Simulation summary

When RhCaSi (P4/nmm) is calculated with HSE, the near-Fermi-level density of states (DOS, window half-width ≈ 0.4 eV) is 0.383 states/eV per atom.
When Ta2MoVS8 (Pmm2) is calculated with r²SCAN, the near-Fermi-level density of states (DOS, window half-width ≈ 0.4 eV) is 0.318 states/eV per atom, the DOS spin polarization near EF is -10.91 % and the maximum site-projected spin moment is 1.300 Bohr magnetons.